Calculated properties

Co on W's site beside O on Se's site in free-standing monolayer 2H-WSe2 was studied in DFT-HSE06, where its most stable charge state for E_F at midgap equals 0.00 e, its highest stable charge state equals 1 e and its lowest accessible stable charge state q equals -1 e.
Ru_Te point defect in suspended monolayer 2H-MoTe2 was studied in rev-vdW-DF2, where its most stable charge state for E_F at midgap equals 0.00 e.
Within rev-vdW-DF2, Zn on In's site beside a vacancy of Se in free-standing monolayer InSe is found to have a most stable charge state for E_F at midgap of 0.00 e.
Within r2SCAN+rVV10, As on Ga's site in free-standing monolayer GaSe is found to have a most stable charge state for E_F at midgap of 0.00 e.